Calculated properties

Formula; Space group; Case; Method; Remark; Result
Sc4PdNi2Cu; No. 166; +4.5% shear strain between [0001] and [1-100]; GGA-PBEsol; -; lowest ω_opt(Γ) (< 0 if imaginary) 68.48 1/cm
TiNb5; Cmmm; at 7.5 GPa; r²SCAN; -; lowest ω_opt(Γ) (< 0 if imaginary) 100.3 1/cm
MgSiO3; No. 72; -; MACE-MPA-0 (machine-learned potential); -; lowest ω_opt(Γ) (< 0 if imaginary) 28.30 1/cm
HfZrTi2As2; I4mm; -; HSE; -; lowest ω_opt(Γ) (< 0 if imaginary) 105.3 1/cm
CaClI; No. 12; -3% uniaxial strain along [001]; r2SCAN+D3(BJ); -; lowest ω_opt(Γ) (< 0 if imaginary) 44.38 1/cm
AlTe; No. 160; -; rev-vdW-DF2; -; "lowest ω_opt(Γ) (< 0 if imaginary) 47.89 1/cm; κl,avg (300 K) 12.88 W/mK; basal-plane (⊥ c) lattice thermal conductivity at T = 300 K 18.51 W/mK; Tr(κL)/3 at 300 K with zero isotopic mass variance 14.27 W/mK"
ZnAu2Al; No. 123; -; GGA-PBEsol; -; lowest ω_opt(Γ) (< 0 if imaginary) 25.03 1/cm
CF4 phase II; -; -; PET-OMAD-S+D3(BJ) (machine-learned potential); -; lowest ω_opt(Γ) (< 0 if imaginary) 18.60 1/cm
TiOsCoGa; No. 216; -; r²SCAN; -; lowest ω_opt(Γ) (< 0 if imaginary) 213.0 1/cm
HfPd3; No. 221; -; vdW-DF-cx; -; lowest ω_opt(Γ) (< 0 if imaginary) 120.3 1/cm
FrPtF6; R-3m; -; HSE03; doubtful: the cell isn't fully relaxed; lowest ω_opt(Γ) (< 0 if imaginary) -366.6 1/cm
HfMoGe4; No. 12; on the lattice of NbMoGe4; r²SCAN; -; lowest ω_opt(Γ) (< 0 if imaginary) 136.3 1/cm